Simulation summary

| Compound | Case | Functional | Remark | Quadrupole coupling C_Q of ¹⁷O [MHz] | Field-gradient asymmetry η |
|---|---|---|---|---|---|
| amorphous Ga-Zn oxide (Ga:Zn = 1:5) | O atom (bonded to 4 Zn at 1.94 to 2.07 Å), defect-free, quenched sample 4 | DFT-r2SCAN | such values missed their lab check; a learned potential made the glass | -1.60 | 0.31 |